How well do first-principles methods describe NaFeO2 (P41212)?

Lattice constant c
- calculated, DFT-r2SCAN: 7.156 Å
- calculated, PBE+U: 7.207 Å
- calculated, DFT-PBEsol: 7.079 Å
- experiment: 7.377 Å (γ, 1373 K, neutron powder diffraction)
- experiment: 7.365 Å (γ, 1273 K, neutron powder diffraction)

Lattice constant a
- calculated, DFT-r2SCAN: 5.538 Å
- calculated, DFT-PBEsol: 5.557 Å
- calculated, PBE+U: 5.674 Å
- experiment: 5.631 Å (γ, 1373 K, neutron powder diffraction)
- experiment: 5.621 Å (γ, 1273 K, neutron powder diffraction)

Melting point
- calculated, PET-OMat, by thermodynamic integration, by a universal potential: 1318 K
- experiment: 1620 K (γ)
- experiment: 1623 K (tetragonal)